Relaxed structures from a DFT study of gaseous LaCl2(OSiMe3); name: dichloro(trimethylsiloxo)lanthanum

They can include metastable forms and fragments. An ion may have rearranged or come apart. Learned potentials proposed many of the starting structures.

The neutral form of LaCl2(OSiMe3) (3 C, 2 Cl, 9 H, 1 La, 1 O and 1 Si atoms, singlet), relaxed in ωB97X-D3(BJ):
17
pbc="F F F"
La -3.19 0.224 1.12
Cl -3.484 2.299 2.691
Cl -4.311 -2.075 1.693
C 1.324 -0.504 1.226
Si 0.316 -0.003 -0.266
C 0.498 -1.282 -1.617
C 0.882 1.668 -0.885
O -1.27 0.096 0.172
H 1 -1.483 1.614
H 2.394 -0.582 0.973
H 1.226 0.235 2.038
H 0.159 -2.272 -1.271
H -0.098 -1.01 -2.504
H 1.549 -1.377 -1.935
H 0.293 1.987 -1.76
H 0.77 2.435 -0.102
H 1.942 1.643 -1.185

The cation of LaCl2(OSiMe3) (3 C, 2 Cl, 9 H, 1 La, 1 O and 1 Si atoms, charge +1, doublet), relaxed in ωB97X-D3(BJ):
17
pbc="F F F"
La -3.156 0.431 1.126
Cl -1.816 2.405 2.095
Cl -2.846 -1.62 2.612
C 0.692 -0.793 1.224
Si -0.042 -0.339 -0.403
C 0.696 -1.048 -1.932
C 0.719 1.728 -0.557
O -1.597 -0.031 -0.425
H 0.315 -1.795 1.496
H 1.79 -0.836 1.174
H 0.391 -0.095 2.02
H 0.439 -2.121 -1.957
H 0.29 -0.579 -2.84
H 1.793 -0.963 -1.931
H 0.328 2.002 -1.543
H 0.213 2.142 0.325
H 1.792 1.512 -0.484

The anion of LaCl2(OSiMe3) (3 C, 2 Cl, 9 H, 1 La, 1 O and 1 Si atoms, charge -1, doublet), relaxed in ωB97X-D3(BJ):
17
pbc="F F F"
La -1.274 -0.456 3.224
Cl -3.418 1.136 3.489
Cl -1.726 -3.066 3.657
C -0.904 -0.622 -1.528
Si 0.264 0.092 -0.237
C 1.939 -0.738 -0.444
C 0.474 1.927 -0.596
O -0.313 -0.144 1.251
H -1.044 -1.704 -1.365
H -1.894 -0.142 -1.461
H -0.518 -0.475 -2.551
H 1.857 -1.823 -0.268
H 2.663 -0.334 0.282
H 2.346 -0.584 -1.458
H -0.491 2.452 -0.507
H 1.173 2.385 0.124
H 0.866 2.098 -1.613
